DFT results

1. GaZn₃Au₂ (Pmc2₁): r2SCAN bare intraband plasma frequency ħω_p 5.89 eV, minimum unscreened ħω_p over polarizations 5.18 eV, lowest-energy plasmon 12.50 eV, plasmonic figure of merit −ε′/ε″ at 633 nm 1.0, total solar absorptance of an opaque surface 21 %, daylight transmittance of a 10 nm film 18 %